First-principles data

1. hydroxylated monoclinic ZrO$_{2}$($\bar{1}$11) surface (4.5 bridging OH/nm²), surface Zr atom (bonded to 6 O, and to O of the adsorbate; 1.3 Å below the adsorbate-free surface's top heavy atom) beside reacted dicobalt hexacarbonyl tert-butylacetylene (rearranged), adsorbed at an areal density of 0.75/nm²: r2SCAN ΔSCF on r2SCAN+rVV10 geometries (remark: its lab check passed, but had no case like this; other products may be lower; less sure for a transition metal in a compound) core-level Zr 3d5/2 binding-energy shift (relative to the substrate's own line) 0.10 eV, initial-state part of the Zr 3d5/2 shift (relative to the substrate's own line) 0.14 eV, final-state (screening) part of the Zr 3d5/2 shift (relative to the substrate's own line) -0.04 eV